{"formula": "non-crystalline InGaZnO4 formed by cooling at 270 kelvin per picosecond", "case": "O atom (neighbours Ga at 1.96 Å (which has 5 O), In at 2.08 Å (4 O), Zn at 2.24 Å (5 O), In at 2.26 Å (6 O); 3.51 Å from the defect) at an O vacancy (charge +1; the missing O was bonded to 2 In and 1 Ga; nearest metals In at 2.0 Å, In at 2.1 Å, Ga at 2.3 Å, Ga at 3.5 Å and In at 3.8 Å)", "xc": "LAK on r²SCAN geometries", "remark": "not checked against measurements; a learned potential made the glass; this form is never the stable one in HSE06", "Fermi contact coupling A_iso of ¹⁷O [MHz]": -54.6, "¹⁷O hyperfine principal value (smallest in magnitude) [MHz]": -38.6, "intermediate-magnitude principal value of the ¹⁷O hyperfine tensor [MHz]": -39.1, "largest-magnitude principal component of the oxygen-17 hyperfine interaction [MHz]": -86.2}